DFT results

A15 SnV3 (Pm-3n)
functional: SCAN
electronic density of states near the Fermi level (within about 0.4 eV): 1.244 states/eV per atom

cubic NPtV3 (Pm-3m), C atom occupying a N lattice site (C_N), 1 out of 7
functional: HISS
remark: doubtful: the cell isn't fully relaxed
electronic density of states near the Fermi level (within about 0.4 eV): 0.463 states/eV per atom

Sn2Ge5 (Cm)
functional: r2SCAN+SOC
electronic density of states near the Fermi level (within about 0.4 eV): 0.060 states/eV per atom

orthorhombic CNbTa (Pmc21)
functional: vdW-DF3-opt1
electronic density of states near the Fermi level (within about 0.4 eV): 0.363 states/eV per atom
excess enthalpy over a mechanical mixture of Pnma Nb2C and Pnma Ta2C: -2.400 meV per atom